Calculated properties

According to DFT-r2SCAN, Ba3Cu2O5 (space group Immm, orthorhombic) has a r.m.s. amplitude of vibration of oxygen parallel to the a axis at 298 K of 0.106 angstrom, a root-mean-square displacement of oxygen atoms along b at 298 K of 0.089 angstrom and a u_rms,∥c(O, 298 K) of 0.084 angstrom.